Simulation summary

gaseous ReOCl, name: chlorooxorhenium | ωB97M-V//ωB97X-D3(BJ) | Re 5d share of the orbital emptied by vertical ionization: 58 % | Re 6s share of the orbital emptied by vertical ionization: 37 % | root-mean-square radius of the orbital emptied by vertical ionization: 1.4 Å
gaseous ReOF2, name: difluorooxorhenium | ωB97M-V//ωB97X-D3(BJ) | Re 5d share of the orbital emptied by vertical ionization: 67 % | Re 6s share of the orbital emptied by vertical ionization: 28 % | root-mean-square radius of the orbital emptied by vertical ionization: 1.3 Å
gaseous ReO2(OMe), name: methoxodioxorhenium | ωB97M-V//ωB97X-D3(BJ) | Re 5d share of the orbital emptied by vertical ionization: 62 % | Re 6s share of the orbital emptied by vertical ionization: 29 % | O 2p share of the orbital emptied by vertical ionization: 8 % | root-mean-square radius of the orbital emptied by vertical ionization: 1.4 Å
gaseous ReBr3, name: rhenium tribromide | ωB97M-V//ωB97X-D3(BJ) | Re 5d share of the orbital emptied by vertical ionization: 49 % | Br 4p share of the orbital emptied by vertical ionization: 46 % | root-mean-square radius of the orbital emptied by vertical ionization: 2.0 Å